{"formula": "S substitutional for Si at the C11b WSi2 (211) twin boundary", "case": "substituting on the most open Si site, one solute atom per 0.85 nm²", "xc": "DFT (r2SCAN)", "remark": "not checked against measurements", "segregation energy from a substitutional site in bulk WSi2 (negative if bound) [eV]": -1.15}
{"formula": "wurtzite Al0.67Sc0.33N with Lu on 12.5% of the cation sites", "case": "stress-free, one quasi-random Al26Sc16Lu6N48 cell", "xc": "DFT (PBEsol)", "static permittivity perpendicular to c (at fixed strain)": 10.57, "static permittivity along c (at fixed strain)": 16.21}
{"formula": "a free-standing (111) film of 8 cation layers cut from polar orthorhombic (Pca21) ZrO2", "case": "polar axis c, with 4 H2O taken up on each face and 1 × (H⁺ taken off on the positive face and H⁺ added on the negative face) per 46 Å² cell", "xc": "r²SCAN+rVV10", "remark": "not checked against measurements", "mean cation Bader charge in cation layer 1 (counted from the polarization's positive face) [e]": 2.68, "mean cation Bader charge in cation layer 2 (counted from the polarization's positive face) [e]": 2.68, "mean cation Bader charge in cation layer 3 (counted from the polarization's positive face) [e]": 2.68, "mean cation Bader charge in cation layer 4 (counted from the polarization's positive face) [e]": 2.68, "mean cation Bader charge in cation layer 5 (counted from the polarization's positive face) [e]": 2.68, "mean cation Bader charge in cation layer 6 (counted from the polarization's positive face) [e]": 2.68}
{"formula": "iodine–hafnium neutral-atom pair in isolation", "case": "lowest electronic state found, the interaction energy over the bare nuclei's repulsion", "xc": "scalar-relativistic r²SCAN", "remark": "not checked against measurements; lacks spin-orbit coupling, which matters here", "screening function (1.8 Å apart)": 0.000334, "screening function (2 Å apart)": 8e-05, "screening function (2.2 Å apart)": -6.2e-05, "screening function (2.4 Å apart)": -0.000137}
{"formula": "bare Si0.5Ge0.5(100), with buckled dimers (p(2×2)) versus amorphous SiO2 with 4.1 OH per nm²", "case": "initial uptake of B2H6 with no inhibitor, precursor at 10 Pa", "xc": "transition-state theory on HSE06-D3(BJ)//r²SCAN+rVV10 (no better than guessing on published processes)", "remark": "r2SCAN+rVV10 missed its lab check on sticking probabilities; first steps on ideal surfaces, not a film's selectivity; one patch of a glass that a learned potential made; the limits are for a further step that takes 1 s or no time; the slab has a lower form; this approach missed its lab check on selectivity; uptake on bare SiGe may be too low", "lower limit of log10 of the uptake rate on bare SiGe over that on SiO2 (400 °C)": 2.2, "lower limit of log10 of the uptake rate on bare SiGe over that on SiO2 (500 °C)": 0.3, "lower limit of log10 of the uptake rate on bare SiGe over that on SiO2 (600 °C)": -1.1, "upper limit of log10 of the uptake rate on bare SiGe over that on SiO2 (400 °C)": 6.3, "upper limit of log10 of the uptake rate on bare SiGe over that on SiO2 (500 °C)": 5.4, "upper limit of log10 of the uptake rate on bare SiGe over that on SiO2 (600 °C)": 4.8}
{"formula": "non-crystalline SiO2 with 4.1 surface OH groups per square nanometer", "case": "trichloro(cyclopentadienyl)hafnium adsorbed on a full inhibitor layer of acetic acid (bound by AcOH + OH* → C2H3O2* + H2O; 3.4 per nm²), 1.45 nm² cell", "xc": "transition-state theory on r²SCAN+rVV10", "remark": "not checked against measurements; one patch of a glass that a learned potential made; the slab has a lower form; with estimated vibrations", "Arrhenius activation energy of molecular desorption (250 °C) [eV]": 0.87, "log10 of the prefactor of molecular desorption in s⁻¹ (250 °C)": 19.5, "log10 of the rate constant of molecular desorption in s⁻¹ (150 °C)": 9.1, "log10 of the rate constant of molecular desorption in s⁻¹ (250 °C)": 11.1, "log10 of the rate constant of molecular desorption in s⁻¹ (350 °C)": 12.5}
{"formula": "otherwise H-covered Si(001) with a (2×1) reconstruction", "case": "reaction SiCl3* + H* → SiCl2* + HCl(g) (elimination from an adsorbed fragment; the group's Cl leaves with the other site's H, and its Si atom bonds to that site) at neighbouring atoms of two dimers in one row (Ge-SiCl3 and Ge-H), 2.36 nm² cell", "xc": "HSE06-D3(BJ)//r²SCAN+rVV10 with a ωB97M-V cluster correction", "remark": "not checked against measurements", "reaction energy (to the separated products) [eV]": 2.03, "reaction energy (to the adsorbed products, before desorption) [eV]": 1.83, "desorption energy of the gaseous product [eV]": 0.21}
{"formula": "reaction TiCpN* → TiN* + (Cp)* on N/Ti-terminated TiN(100)", "xc": "r²SCAN+rVV10//rev-vdW-DF2", "remark": "this method puts whole depositions too far uphill", "reaction energy (each species adsorbed separately) [eV]": 1.69}
{"formula": "Cl_Ni in NiAl(110) (Al/Ni-terminated, site depth 4.2 Å)", "xc": "rev-vdW-DF2", "remark": "this method missed its lab check on pure metals", "substitution energy (Cl taken from gaseous HCl minus ½ H2, Ni returned to ferromagnetic solid Ni) [eV]": 3.99}
{"formula": "the gas-phase dissociative electron attachment e⁻ + InH3(OMe2) → InH2(OMe2) + H⁻", "xc": "B2GP-PLYP-D3(BJ)//ωB97X-D3(BJ)", "remark": "not checked against measurements", "thermochemical threshold energy at 0 K [eV]": 2.55}
{"formula": "splitting of CCCHCHCC* into co-products CHCHCC* and C2* on the (321) face of molybdenum", "xc": "r²SCAN+rVV10//rev-vdW-DF2", "remark": "the same calculation in rev-vdW-DF2 missed its lab check", "activation barrier from the adsorbed reactant [eV]": 0.93}
{"formula": "Cl_O in amorphous In-Ga-Zn-O (In:Ga:Zn = 1:1:2)", "case": "at an O site originally bonded to Ga at 1.90 Å, Zn at 2.08 Å, In at 2.09 Å, Zn at 2.25 Å, Fermi level at the conduction band minimum, against ½Cl2 and ½O2", "xc": "DD-PBE0", "remark": "a learned potential made the glass; not checked against measurements; one site in one model; includes a lasting rearrangement of the glass", "formation energy (charge -1) [eV]": 2.31}
{"formula": "CH3N(ads) → CH2N(ads) + H(ads) on Si-terminated Mo3Si(110)", "xc": "RPBE//rev-vdW-DF2", "activation barrier from the adsorbed reactant [eV]": 1.00}
{"formula": "Hf0.5Zr0.5O2, tetragonal, S.G. P42/nmc, 6.25% of cation sites occupied by Ge", "case": "clamped to the polar phase's (111) plane at 0% biaxial strain, in its own lowest orientation, one quasi-random Hf15Zr15Ge2O64 cell", "xc": "r²SCAN+rVV10", "volume per cation site [Å³]": 33.25, "mean in-plane stress (positive if tensile) [GPa]": -0.1}
{"formula": "tmm adsorbed on Ru(10-15)", "case": "tmm: trimethylenemethane", "xc": "rev-vdW-DF2", "net Bader charge on the adsorbate [e]": -0.42, "work function change on adsorption (one adsorbate per 1.35 nm²) [eV]": -0.31, "highest harmonic wavenumber of the adsorbate [cm-1]": 3053}
{"formula": "the gas-phase ion-pair formation e⁻ + ZnEt(NH2) → Zn(NH2)⁻ + C2H5⁺ + e⁻", "xc": "PBE0-D3(BJ)//ωB97X-D3(BJ)", "remark": "not checked against measurements", "thermochemical threshold energy at 0 K [eV]": 9.87}
{"formula": "Al2Pd", "sg": "#225", "xc": "PBEsol + Boltzmann transport", "remark": "the same calculation in r2SCAN missed its lab check", "electron mean free path at 295 K, as ρλ over the phonon-limited resistivity [nm]": 13.0, "current-weighted electron mean free path at 295 K [nm]": 13.8}
{"formula": "Co at the coincidence interface of Cu(111) with N-terminated WC-type TaN(0001)", "case": "substituting on the most open Cu site, one solute atom per 0.66 nm², matched at 4:3 surface cells, rotated by 30°, TaN strained by -0.6% and -0.6%", "xc": "DFT (r2SCAN)", "remark": "not checked against measurements; an idealized interface, with no sites tried inside the TaN", "segregation energy from a substitutional site in bulk Cu (negative if bound) [eV]": 0.01}
{"formula": "antipolar Pbca-Hf0.5Zr0.5O2 with 3.12% of the host cations replaced by titanium", "case": "stress-free, one quasi-random Zr16Hf15TiO64 cell", "xc": "DFT (PBEsol)", "remark": "not checked against measurements", "shortest edge of the pseudocubic cell [Å]": 4.997, "middle edge of the pseudocubic cell [Å]": 5.051, "longest edge of the pseudocubic cell [Å]": 5.225}
{"formula": "free-standing slab model of the (101) surface of polar orthorhombic Pmn2_1 HfO2 containing 2 cation layers", "case": "indexed on a 3.4 × 5.1 × 3.8 Å cell, bare, faces named by its polarization as cut", "xc": "LDA on r²SCAN+rVV10 geometries", "remark": "not checked against measurements", "energy of the crystal that it was cut from relative to the bulk monoclinic (P21/c) phase [meV per cation]": 101.0}
{"formula": "an isolated pair of neutral Ba and La atoms", "case": "lowest electronic state found, relative to the separate atoms", "xc": "scalar-relativistic r²SCAN", "remark": "not checked against measurements; r2SCAN's free La atom has a configuration that isn't the lowest in CCSD(T)", "interaction energy (2 Å apart) [eV]": 8.610, "interaction energy (2.2 Å apart) [eV]": 3.163, "interaction energy (2.4 Å apart) [eV]": 0.640, "interaction energy (2.6 Å apart) [eV]": -0.459, "interaction energy (2.8 Å apart) [eV]": -1.039}
{"formula": "wurtzite-structure Al0.67Sc0.33N with 2.08% of its cation sites occupied by Lu", "case": "stress-free, one quasi-random Al31Sc16LuN48 cell", "xc": "DFT (PBEsol)", "remark": "the same calculation in r2SCAN+rVV10 missed its lab check", "electromechanical coupling kt² [%]": 25.1}
{"formula": "interstitial H in amorphous Ga-Zn oxide (Ga:Zn = 1:1)", "xc": "DFT (r2SCAN)", "remark": "a learned potential made the glass; not checked against measurements; some of its traps are shallow in r2SCAN, and may ionise in a larger cell", "standard deviation over sites of the energy as a hydroxyl beside two trapped electrons less that as a hydride (charge -1) [eV]": 0.40}
{"formula": "underdense amorphous InGaZnO4 of density 5.53 g/cm³", "case": "Zn atom (bonded to 4 O; 3.51 Å from the defect) at interstitial H (charge -1; as H on metal; nearest metals In at 1.9 Å, In at 2.0 Å, Zn at 2.2 Å, Ga at 3.2 Å and Zn at 3.3 Å)", "xc": "DFT (r2SCAN)", "remark": "such values missed their lab check; a learned potential made the glass; usually not the lowest form at this charge", "quadrupole coupling C_Q of ⁶⁷Zn [MHz]": 14.1, "field-gradient asymmetry η": 0.70}